Task: estimate the r2SCAN+rVV10 result for the band of the Si-O stretch of OH bonded to Si (mixed with the bend of OH bonded to Si; motion of the slab's own bonds; the higher in wavenumber of 2 such; one mode per cell) at the reacting site before the step O-H* + Si(nPr)(OMe)3 → O-Si(OMe)3* + C3H8 on amorphous SiO2 with 4.1 OH per nm² (1.5 nm² cell) (remark: one small patch, and a learned potential made the glass).
Answer: mean length of the stretching bonds 1.596 Å, Cartesian force constant between the bond's two atoms (along the bond) 32.1 eV/Å² and share of the named motion in the band 46 %